Calculated properties

## vacancy-ordered double perovskite Cs2SnCl6 [Fm-3m]
r2SCAN+SOC results
remark: doubtful
hole effective mass mh* harmonically averaged over directions: 1.954 m₀

## alpha-Co [P6₃/mmc], (0001) biaxial strain, ε∥ = +2.4%, ε⊥ = 0
PET-OMat-S (machine-learned potential) results
lowest optical-branch frequency at the BZ center (negative for an imaginary mode): 145.0 1/cm

## Co₂NiAl [P6̄m2]
MACE-MPA-0 (machine-learned potential) results
elastic stiffness c44: 73.93 GPa
νH: 0.302
polycrystalline longitudinal sound velocity: 6.213 km s⁻¹
S-wave velocity of the polycrystalline material: 3.311 km s⁻¹
Debye temperature derived from elastic moduli: 486.4 K

## C49 ZrSi₂, +1% isotropic strain within the (001) plane
r²SCAN results
D(E) averaged from about 0.2 eV below to about 0.2 eV above EF: 0.215 states/eV per atom

## ordered InP₀.₆₂₅As₀.₃₇₅ [Pm]
PET-OMat-S (machine-learned potential) results
cell volume per atom: 27.6 Å³/atom

## ScAlN2 [P-3m1]
PET-OMat-S (machine-learned potential) results
formation energy: -1.54 eV atom⁻¹

## TlMnO3 [R3c]
GGA-PBE results
mass per unit volume: 8.835 g/cm3
average nearest-neighbor distance: 2.042 angstrom
cell parameter a: 5.464 angstrom
cell parameter along the c axis: 13.40 angstrom
mean bond length between the Mn site and its 6 nearest neighbours: 1.989 angstrom

## monoclinic CoSb2 [P21/c], -2.4% uniaxial strain along [100]
GGA-PBEsol results
cell volume per atom: 19.4 Å³/atom